Calculated properties

PBEsol gives MnCoNi6 (No. 12) ((001) plane strained biaxially by -1%) a magnetic moment per atom of 1.07 μB/atom.

LDA (VWN) gives GdRuNiSi2 (I-4m2) (+2.25% uniaxial strain along [001], other dimensions held) a magnetic moment per atom of 1.41 μB/atom.